Computed values

* La2SbAs in P4/mmm: rev-vdW-DF2 (remark: doubtful: it includes the strain energy of another functional's geometry) energy of mixing from LaSb and LaAs in the Fm-3m structure 49.90 meV/atom